Calculated properties

When LaRu2AlC (space group Cmcm) is calculated with r2SCAN meta-GGA, the average Bader volume of La is 20.0 Å³, the average Bader volume of Ru is 21.8 Å³, the average Bader volume of Al is 8.1 Å³ and the average Bader volume of C is 12.1 Å³. We ran r2SCAN+U on V2P2O7 (space group C2/m, No. 12) and found that its mean atomic volume is 11.2 A^3/atom. When the praseodymium yttrium copper oxide PrYCu2O4 (space group P-3m1, No. 164) is calculated with HSE06 hybrid DFT (remark: 4f levels left out), the calculated Eg (direct) is 3.92 eV. We ran r2SCAN meta-GGA on the Y-Sc-Ag compound Y4ScAg (space group P4/mmm, No. 123) and found that its reflectivity for light of wavelength 450 nm is 49 %, its reflectivity for light of wavelength 550 nm is 48 %, its reflectivity for light of wavelength 633 nm is 49 % and its reflectivity for light of wavelength 650 nm is 49 %. We ran r2SCAN meta-GGA on the barium rhodium tin antimonide BaRh2SnSb (space group P4/nmm, No. 129) and found that its EFG tensor eigenvalue Vzz for Ba is 2.63 ×10²¹ V/m², its Ba quadrupolar asymmetry parameter ηQ is 0.00, its magnitude of e²qQ/h at the Ba site is 15.0 MHz, its highest Ba NQR frequency is 7.50 MHz, its EFG tensor eigenvalue Vzz for Sn is -11.0 ×10²¹ V/m² and its Sn quadrupolar asymmetry parameter ηQ is 0.00. We ran r2SCAN+rVV10 on C11H15NO5 (space group P-1, No. 2) and found that its minimum C–H interatomic distance is 1.08 angstrom, its minimum C–O interatomic distance is 1.21 angstrom, its shortest C–C distance is 1.33 angstrom and its minimum C–N interatomic distance is 1.38 angstrom. When NaLi3(NO3)4 (space group R32) is calculated with r2SCAN meta-GGA, the average Na Bader charge is 0.91 e, the average Li Bader charge is 0.92 e, the average N Bader charge is 0.92 e and the average O Bader charge is -0.61 e. When NaInSnS4 (space group I-4) is calculated with r2SCAN+rVV10, the energy separation between the two highest valence bands is 0.18 eV. When the Mg-Ni-Pt compound Mg4NiPt3 (space group I4/mmm, No. 139) is calculated with r2SCAN meta-GGA, the calculated electronic band gap is 0.00 eV. We ran r2SCAN+rVV10 on barium zirconium sulfide (space group Cc, No. 9) and found that its energy separation between the two highest valence bands is 0.01 eV. When the rubidium uranium tantalum oxide Rb2U3TaO12 (space group C2/m, No. 12) is calculated with r2SCAN+U, the energy above the ground-state hull is 44 meV per atom and the mass density is 6.29 g/cm³. We ran r2SCAN meta-GGA on the Ca-Pt-Ga compound Ca2Pt3Ga (space group R-3m, No. 166) and found that its bulk modulus K is 127 GPa. We ran r2SCAN+rVV10 on Ga3AsTeSe2 (space group Cm) and found that its elastic constant C11 is 96.1 GPa, its elastic constant C12 is 10.6 GPa, its elastic constant C13 is 21.8 GPa, its elastic constant C22 is 103 GPa, its elastic constant C23 is 30.3 GPa and its elastic constant C33 is 91.5 GPa. We ran r2SCAN meta-GGA on the Sr-Ir-Zn-Sn compound Sr2Ir4ZnSn3 (space group P-4m2, No. 115) and found that its real permittivity ε′ at 633 nm is -2.7 and its absorptive part ε2 of the complex permittivity for 633 nm light is 20. When La4Cu6MgS10 (space group P-1) is calculated with r2SCAN shifted to the HSE06 gap, the RI at 589 nm (vibration direction 24° from a) is 2.92, the refractive index at 589 nm in a direction 26° from the b axis is 2.99 and the 589 nm refractive index for polarization 40° off the c-axis is 3.02. When the W-Rh-Zn compound WRh3Zn2 (space group P4/mmm, No. 123) is calculated with r2SCAN meta-GGA, the intraband plasma frequency is 6.00 eV, the root-mean-square Fermi velocity is 5.83 ×10⁵ m/s, the ρλ is 8.67 ×10⁻¹⁶ Ω m², the ħω_p,min is 4.61 eV, the maximum plasma frequency is 6.58 eV and the ρλ product along the best axis is 7.11 ×10⁻¹⁶ Ω m². We ran r2SCAN+rVV10 on the silver tin telluride AgSnTe2 (space group R-3m, No. 166) and found that its average Ag Bader charge is 0.20 e, its average Sn Bader charge is 0.74 e and its average Te Bader charge is -0.47 e. When YTa2Ru2 (space group I4/mmm) is calculated with r2SCAN meta-GGA, the ħω_p (intraband, unscreened) is 3.58 eV, the minimum principal-axis bare plasma energy ħω_p,min is 3.47 eV, the position of the lowest plasmon resonance is 15.19 eV, the αs (opaque sample) is 47 %, the fraction of daylight transmitted by a 10-nm-thick film is 26 % and the width of the energy range where the principal components of Re ε differ in sign is 0.00 eV. When Ag6RuCl12 (space group R-3) is calculated with r2SCAN+rVV10, the on-site magnetic moment m_Ru is 1.23 Bohr magnetons. We ran r2SCAN meta-GGA on the magnesium copper tin phosphide MgCuSn2P4 (space group I-4, No. 82) and found that its EFG tensor eigenvalue Vzz for Mg is -0.15 ×10²¹ V/m², its Mg quadrupolar asymmetry parameter ηQ is 0.00, its magnitude of e²qQ/h at the Mg site is 0.721 MHz, its highest Mg NQR frequency is 0.216 MHz, its EFG tensor eigenvalue Vzz for Cu is 0.70 ×10²¹ V/m² and its Cu quadrupolar asymmetry parameter ηQ is 0.00. We ran r2SCAN meta-GGA on Sr2CaPd8Pt (space group R-3m) and found that its L* is 80, its CIE a* is 0.00, its CIELAB b* (+ yellow, − blue) is 5 and its chroma in the CIE L*a*b* colour space is 5. When Ca2CuTe4O10F2 (space group P-1, No. 2) is calculated with r2SCAN+U, the energy above the ground-state hull is 44 meV per atom, the mass density is 4.53 g/cm³ and the ΔEf with SOC is -1.854 eV atom⁻¹. When Na4BiIn3S8 (space group R-3m) is calculated with HSE06 hybrid DFT, the calculated electronic band gap is 2.03 eV. When the Y-Cu-In compound YCuIn (space group P-62m, No. 189) is calculated with r2SCAN meta-GGA, the intraband plasma frequency is 3.64 eV, the root-mean-square Fermi velocity is 5.31 ×10⁵ m/s, the ρλ is 20.3 ×10⁻¹⁶ Ω m², the ħω_p,min is 2.41 eV, the maximum plasma frequency is 5.31 eV and the ρλ product along the best axis is 10.1 ×10⁻¹⁶ Ω m².